Calculated properties

At the r²SCAN+rVV10 level, a polar o-phase (Pca21) HfO2 (001) film with 6 layers of metal ions and vacuum on both sides (polar axis c, 1×2 cell, with 2 × (OH⁻ added on the positive face and H⁺ added on the negative face), doped with 1 Nb for Hf and 1 N for O per 52 Å² cell, dopants in the outermost cation layer at the polarization's positive face) (remark: not checked against measurements; includes a lasting rearrangement of the host) shows a minimum separation d_min between niobium and nitrogen atoms of 2.25 Å and a bond-vector change averaged over bonds far from the dopants of 0.02 Å.